* rhombohedral Al₃InP₄ (R3m, no. 160), Ti incorporated on the In sublattice, sublattice concentration 1/4: PBEsol net spin moment of the cell 1 μB, largest spin moment on one atom 0.604 μB
* orthorhombic Cd₂HgTe₄Zn (Amm2, no. 38), vanadium incorporated on the Zn sublattice, sublattice concentration 1/4: r2SCAN+D3(BJ)-ATM net spin moment of the cell 3 μB, largest spin moment on one atom 2.664 μB
* monoclinic LuO₄V (C2/c, no. 15), In incorporated on the vanadium sublattice, sublattice concentration 1/4: r2SCAN net spin moment of the cell 2 μB, largest spin moment on one atom 0.622 μB
* cubic Ba₂O₆TiZr (Fm3̄m, no. 225), Sc incorporated on the Zr sublattice, sublattice concentration 1/4: r2SCAN (remark: doubtful) net spin moment of the cell 0.331 μB, largest spin moment on one atom 0.032 μB